ZB gallium arsenide, Zn_{Ga}-V_{As}, net spin moment: 0 μB for charge +2, 1 μB for charge +1 by HISS (remark: one charge is never the lowest (negative U)) → total mass-weighted distortion ΔQ (+2/+1) 5.36 amu^½ Å, largest shift in atomic position between the relaxed +2 and +1 charge states 0.56 angstrom
4H-silicon carbide, P_{C}-P_{Si}, hexagonal C site plus cubic (k) Si site, M(q = +2) = 0 μ_B, M(q = +1) = 1 μ_B by DD-r²SCAN (remark: one charge is never the lowest (negative U); the pair isn't bound at some charges) → total mass-weighted distortion ΔQ (+2/+1) 1.46 amu^½ Å, largest shift in atomic position between the relaxed +2 and +1 charge states 0.22 angstrom